amorphous Si0.6Al0.4O1.1N0.47 on 4H-SiC; r²SCAN with hybrid band edges (remark: a learned potential made the glass); hole barrier height 1.427 eV
Si(110) covered by VPd2; r2SCAN; interface energy -0.82 J m⁻²
Zn0.9375Mg0.0625S0.6875Te0.3125/Ge on Ge(110); HSE06 with spin–orbit coupling; valence-band offset (Zn0.9375Mg0.0625S0.6875Te0.3125 minus Ge) -1.203 eV; calculated band gap of Zn0.9375Mg0.0625S0.6875Te0.3125 2.024 eV; calculated band gap of Ge 0.716 eV
Si(111) covered by Ta2Si, with Mo segregated at the interface; r2SCAN; interface energy 1.20 J m⁻²
CdTe(001) covered by Ti5Si3; r²SCAN with HSE06 band edges (remark: this method failed a lab check: a barrier's change between two contacts on one III–V crystal; this method failed a lab check: a barrier's change between two nitrides or other such compounds on Si or Ge); n-type Schottky barrier height 0.17 eV; p-type Schottky barrier height 1.08 eV
P6_222 NbSi2(0001) on a P2_1 AsS2(100) substrate; r²SCAN+rVV10 with HSE06 band edges (remark: this method failed a lab check: a barrier's change between two metals on one substrate); n-type Schottky barrier height 0.80 eV; p-type Schottky barrier height 1.25 eV
AlN(0001) covered by Ir2Si; r²SCAN with HSE06 band edges (remark: this method failed its lab check); n-type Schottky barrier height 3.36 eV; p-type Schottky barrier height 2.25 eV
Nb5Si3 on GaN(000-1); r²SCAN with HSE06 band edges (remark: this method failed its lab check); n-type Schottky barrier height 0.63 eV; p-type Schottky barrier height 2.52 eV
Pnma PdGe(011) covered by Aem2 Ta3S2(010); r²SCAN+rVV10; work of separation 0.63 J m⁻²; shortest film–substrate distance 2.59 Å; contact potential across the interface 0.27 eV
PtTc in contact with a-SiO2; r²SCAN with HSE06 band edges (remark: a learned potential made the glass; doubtful); p-type Schottky barrier height 4.352 eV
Im-3m W(100) covered by P4_12_12 SiO2(001); r²SCAN+rVV10 (remark: an idealized interface; this method failed its lab check); clamped-ion inverse interface capacitance -2.1 m²/F; clamped-ion EOT penalty -0.7 Å
Fm-3m ZrO2(111) on P4_2/mnm TiO2(100); r²SCAN+rVV10 with HSE06 band edges; valence-band offset (ZrO2 minus TiO2) -0.35 eV; conduction-band offset (ZrO2 minus TiO2) 1.27 eV